Calculated properties

PET-MAD-S 1.6 (machine-learned potential) predicts that rhombohedral Y₂PtPdBi₂ (#160) has a modulus of rigidity (Hill average) of 37.24 GPa, a Young's modulus (Voigt–Reuss–Hill average) of 98.32 GPa, a C11 of 142.4 GPa, a C12 of 66.95 GPa, a C13 of 63.49 GPa and a C33 of 147.4 GPa. MACE-MPA-0 (machine-learned potential) gives La3YTa2Nb2O16 (C2) a modulus of rigidity (Hill average) of 50.60 GPa, a Young's modulus (Voigt–Reuss–Hill average) of 133.3 GPa, a highest zone-center phonon frequency of the computed cell of 770.1 cm⁻¹, an alloy formation enthalpy from the C2 parent compounds La₂TaNbO₈ and Y₂TaNbO₈ of 7.440 meV/atom, a Poisson's ratio from the Hill-averaged bulk and shear moduli of 0.317 and an aggregate compressional wave velocity VP of 5.364 km/s. SevenNet-0 (machine-learned potential) gives monoclinic Ni₂Pt₂GeSi₃ (#6) a modulus of rigidity (Hill average) of 32.48 GPa, a Young's modulus (Voigt–Reuss–Hill average) of 90.69 GPa, a highest zone-center phonon frequency of the computed cell of 352.3 cm⁻¹ and an alloy formation enthalpy from the Pm parent compounds Pt₄GeSi₃ and Ni₄GeSi₃ of -0.961 meV/atom. PET-OMat-S (machine-learned potential) predicts that tetragonal RuNiSi₄ (#123) has a modulus of rigidity (Hill average) of 45.38 GPa, a Young's modulus (Voigt–Reuss–Hill average) of 123.8 GPa, a C11 of 218.3 GPa, a C12 of 100.9 GPa, a C13 of 131.8 GPa and a C33 of 207.3 GPa. CHGNet 0.3.0 (machine-learned potential) gives rhombohedral FeNiTi₂O₆ (#146) a modulus of rigidity (Hill average) of 44.31 GPa, a Young's modulus (Voigt–Reuss–Hill average) of 119.8 GPa, a C11 of 227.7 GPa, a C12 of 129.8 GPa, a C13 of 92.50 GPa and a C33 of 161.2 GPa. PET-MAD-S 1.6 (machine-learned potential) predicts that cubic Th₄As₃P (#229) has a modulus of rigidity (Hill average) of 13.40 GPa, a Young's modulus (Voigt–Reuss–Hill average) of 38.20 GPa, a highest zone-center phonon frequency of the computed cell of 186.9 cm⁻¹, a Poisson's ratio from the Hill-averaged bulk and shear moduli of 0.425, an aggregate compressional wave velocity VP of 3.154 km/s and a transverse acoustic velocity vT in polycrystalline form of 1.136 km/s. SevenNet-0 (machine-learned potential) gives orthorhombic TiVGe₄ (#22) a modulus of rigidity (Hill average) of 47.89 GPa, a Young's modulus (Voigt–Reuss–Hill average) of 127.7 GPa, a Poisson's ratio from the Hill-averaged bulk and shear moduli of 0.333, an aggregate compressional wave velocity VP of 5.240 km/s, a transverse acoustic velocity vT in polycrystalline form of 2.622 km/s and a θD from elastic constants of 351.4 K. PET-OMat-S (machine-learned potential) gives orthorhombic TiTaRu₂Al₂ (#25) a modulus of rigidity (Hill average) of 80.47 GPa and a Young's modulus (Voigt–Reuss–Hill average) of 209.4 GPa. DFT-PBEsol gives Cu3Ni (Pm-3m) a modulus of rigidity (Hill average) of 60.86 GPa, a Young's modulus (Voigt–Reuss–Hill average) of 164.5 GPa, a mixing enthalpy (reference states: Ni and Cu, both in space group Fm3̄m) of 15.92 meV/atom, a Poisson's ratio from the Hill-averaged bulk and shear moduli of 0.351, an aggregate compressional wave velocity VP of 5.316 km/s and a transverse acoustic velocity vT in polycrystalline form of 2.546 km/s. Measurements on Sn3N4 (γ, spinel, Fd-3m) find a shear modulus of 64 GPa (nanoindentation). PET-OMat-S (machine-learned potential) gives β-Sn3N4 (P63/m) a modulus of rigidity (Hill average) of 29.66 GPa, a Young's modulus (Voigt–Reuss–Hill average) of 81.62 GPa, a C11 of 148.2 GPa, a C12 of 99.39 GPa, a C13 of 64.47 GPa and a C33 of 240.3 GPa. PET-OMat-S (machine-learned potential) gives orthorhombic Ir₅Co₃Al₈ (#38) a modulus of rigidity (Hill average) of 113.0 GPa and a Young's modulus (Voigt–Reuss–Hill average) of 286.6 GPa. DFT-PBEsol gives monoclinic Mg₂CdZn₃O₆ (#8) a modulus of rigidity (Hill average) of 36.39 GPa, a Young's modulus (Voigt–Reuss–Hill average) of 99.66 GPa, a highest zone-center phonon frequency of the computed cell of 571.6 cm⁻¹, an alloy formation enthalpy from the R3m parent compounds MgZnO₂ and CdZnO₂ of -5.967 meV/atom, a Poisson's ratio from the Hill-averaged bulk and shear moduli of 0.369 and an aggregate compressional wave velocity VP of 5.902 km/s. PET-OMat-S (machine-learned potential) predicts that cubic Ga₄SbAs₃ (#215) has a modulus of rigidity (Hill average) of 35.13 GPa, a Young's modulus (Voigt–Reuss–Hill average) of 86.65 GPa, a C11 of 87.32 GPa, a C12 of 37.55 GPa, a C44 of 44.27 GPa and a Poisson's ratio from the Hill-averaged bulk and shear moduli of 0.233. Stillinger-Weber (force field) gives monoclinic Cd₄ZnS₅ (#8) a modulus of rigidity (Hill average) of 37.01 GPa, a Young's modulus (Voigt–Reuss–Hill average) of 92.84 GPa, a Poisson's ratio from the Hill-averaged bulk and shear moduli of 0.254, an aggregate compressional wave velocity VP of 4.876 km/s, a transverse acoustic velocity vT in polycrystalline form of 2.799 km/s and a θD from elastic constants of 322.1 K. MACE-MPA-0 (machine-learned potential) predicts that rhombohedral Mg₂CdZn₂O₅ (#160) has a modulus of rigidity (Hill average) of 36.63 GPa, a Young's modulus (Voigt–Reuss–Hill average) of 98.54 GPa, a C11 of 166.9 GPa, a C12 of 76.15 GPa, a C13 of 67.88 GPa and a C33 of 196.7 GPa. PET-OMAD-S (machine-learned potential) gives monoclinic TaNb₂CN₂ (#6) a modulus of rigidity (Hill average) of 153.3 GPa, a Young's modulus (Voigt–Reuss–Hill average) of 388.6 GPa, a highest zone-center phonon frequency of the computed cell of 745.4 cm⁻¹ and an alloy formation enthalpy from the Amm2 parent compounds Ta₃CN₂ and Nb₃CN₂ of -8.866 meV/atom. SevenNet-0 (machine-learned potential) gives rhombohedral Si₃Ge₃N₈ (#166) a modulus of rigidity (Hill average) of 158.5 GPa, a Young's modulus (Voigt–Reuss–Hill average) of 400.1 GPa, a highest zone-center phonon frequency of the computed cell of 846.0 cm⁻¹ and an alloy formation enthalpy from the Fd3̄m parent compounds Ge₃N₄ and Si₃N₄ of 76.16 meV/atom. DFT-PBE gives tetragonal Ba₄HfZrSn₂O₁₂ (#139) a modulus of rigidity (Hill average) of 92.87 GPa, a Young's modulus (Voigt–Reuss–Hill average) of 229.5 GPa and a highest zone-center phonon frequency of the computed cell of 763.4 cm⁻¹. As measured, InAs (F-43m) has a shear modulus of 31.4 GPa (zincblende, isotropic polycrystal average), a Young's modulus of 74 GPa, a C11 of 83.4 GPa (single crystal, 293 K, ultrasonic), a C12 of 45.3 GPa (single crystal, 300 K), a C44 of 39.6 GPa (cubic ZnS structure) and a Poisson's ratio of 0.28 (polycrystal). PET-OMat-S (machine-learned potential) predicts that indium arsenide has a modulus of rigidity (Hill average) of 26.13 GPa, a Young's modulus (Voigt–Reuss–Hill average) of 66.55 GPa, a C11 of 72.17 GPa, a C12 of 37.38 GPa, a C44 of 34.33 GPa and a Poisson's ratio from the Hill-averaged bulk and shear moduli of 0.274. DFT-PBEsol gives cubic Sn₅Si₃ (#215) a modulus of rigidity (Hill average) of 32.46 GPa, a Young's modulus (Voigt–Reuss–Hill average) of 81.48 GPa, a highest zone-center phonon frequency of the computed cell of 332.2 cm⁻¹ and a mixing enthalpy (reference states: Si and Sn, both in space group Fd3̄m) of 131.3 meV/atom. PET-OMAD-S (machine-learned potential) gives cubic In₄Sb₃P (#215) a modulus of rigidity (Hill average) of 19.65 GPa, a Young's modulus (Voigt–Reuss–Hill average) of 51.77 GPa, a highest zone-center phonon frequency of the computed cell of 277.1 cm⁻¹, an alloy formation enthalpy from the F4̄3m parent compounds InP and InSb of 28.14 meV/atom, a Poisson's ratio from the Hill-averaged bulk and shear moduli of 0.317 and an estimated Vickers hardness (empirical correlation) of 2.967 GPa. MACE-MPA-0 (machine-learned potential) predicts that cubic LuSc₃S₄ (#221) has a modulus of rigidity (Hill average) of 56.39 GPa, a Young's modulus (Voigt–Reuss–Hill average) of 143.0 GPa, a highest zone-center phonon frequency of the computed cell of 299.6 cm⁻¹, an alloy formation enthalpy from the Fm3̄m parent compounds ScS and LuS of 10.25 meV/atom, a Poisson's ratio from the Hill-averaged bulk and shear moduli of 0.268 and an aggregate compressional wave velocity VP of 5.968 km/s. SevenNet-0 (machine-learned potential) gives rhombohedral PbCdTe₂ (#166) a modulus of rigidity (Hill average) of 12.49 GPa, a Young's modulus (Voigt–Reuss–Hill average) of 33.90 GPa, a C11 of 54.01 GPa, a C12 of 33.49 GPa, a C13 of 31.36 GPa and a C33 of 55.71 GPa. PET-MAD-S 1.6 (machine-learned potential) predicts that SnSi5C6 (P3m1) has a modulus of rigidity (Hill average) of 151.8 GPa, a Young's modulus (Voigt–Reuss–Hill average) of 362.2 GPa, a C11 of 419.4 GPa, a C12 of 107.6 GPa, a C13 of 59.14 GPa and a C33 of 480.1 GPa. EAM (force field) predicts that orthorhombic Fe₂PtNi (#47) has a modulus of rigidity (Hill average) of 42.64 GPa and a Young's modulus (Voigt–Reuss–Hill average) of 117.9 GPa. PBE+D3 predicts that cubic Rb₄ClF₃ (#221) has a modulus of rigidity (Hill average) of 9.93 GPa, a Young's modulus (Voigt–Reuss–Hill average) of 25.55 GPa, a highest zone-center phonon frequency of the computed cell of 209.9 cm⁻¹, an alloy formation enthalpy from the Fm3̄m parent compounds RbF and RbCl of 95.22 meV/atom, a Poisson's ratio from the Hill-averaged bulk and shear moduli of 0.287 and an aggregate compressional wave velocity VP of 3.188 km/s. PET-OMAD-S (machine-learned potential) gives TiTa2NbC4 (R3m) a modulus of rigidity (Hill average) of 155.5 GPa, a Young's modulus (Voigt–Reuss–Hill average) of 393.2 GPa, a C11 of 474.1 GPa, a C12 of 159.4 GPa, a C13 of 199.0 GPa and a C33 of 435.8 GPa. MACE-MPA-0 (machine-learned potential) predicts that cubic K₂BiNbO₆ (#225) has a modulus of rigidity (Hill average) of 84.77 GPa, a Young's modulus (Voigt–Reuss–Hill average) of 206.5 GPa, a highest zone-center phonon frequency of the computed cell of 745.9 cm⁻¹, a Poisson's ratio from the Hill-averaged bulk and shear moduli of 0.218, an aggregate compressional wave velocity VP of 6.545 km/s and a transverse acoustic velocity vT in polycrystalline form of 3.929 km/s. MACE-MPA-0 (machine-learned potential) predicts that orthorhombic CdInGaSe₄ (#16) has a modulus of rigidity (Hill average) of 15.32 GPa, a Young's modulus (Voigt–Reuss–Hill average) of 39.65 GPa, a highest zone-center phonon frequency of the computed cell of 214.2 cm⁻¹, an alloy formation enthalpy from the P4̄2m parent compounds CdIn₂Se₄ and CdGa₂Se₄ of -1.392 meV/atom, a Poisson's ratio from the Hill-averaged bulk and shear moduli of 0.294 and an aggregate compressional wave velocity VP of 3.240 km/s. DFT-PBEsol gives tetragonal MgCdO₂ (#123) a modulus of rigidity (Hill average) of 70.46 GPa, a Young's modulus (Voigt–Reuss–Hill average) of 182.8 GPa, an alloy formation enthalpy from the Fm3̄m parent compounds MgO and CdO of 137.6 meV/atom, a Poisson's ratio from the Hill-averaged bulk and shear moduli of 0.298, an aggregate compressional wave velocity VP of 6.361 km/s and a transverse acoustic velocity vT in polycrystalline form of 3.415 km/s. PET-OMat-S (machine-learned potential) predicts that TaNb3AsP3 (Cm) has a modulus of rigidity (Hill average) of 102.0 GPa, a Young's modulus (Voigt–Reuss–Hill average) of 257.9 GPa, a highest zone-center phonon frequency of the computed cell of 387.4 cm⁻¹, an alloy formation enthalpy from the Cm parent compounds Nb₄AsP₃ and Ta₄AsP₃ of 1.222 meV/atom, a Poisson's ratio from the Hill-averaged bulk and shear moduli of 0.265 and an aggregate compressional wave velocity VP of 6.357 km/s. MACE-MPA-0 (machine-learned potential) predicts that orthorhombic RbCd₃HgAs₃ (#25) has a modulus of rigidity (Hill average) of 8.32 GPa, a Young's modulus (Voigt–Reuss–Hill average) of 22.14 GPa, a highest zone-center phonon frequency of the computed cell of 161.5 cm⁻¹, a Poisson's ratio from the Hill-averaged bulk and shear moduli of 0.330, an aggregate compressional wave velocity VP of 2.295 km/s and a transverse acoustic velocity vT in polycrystalline form of 1.156 km/s.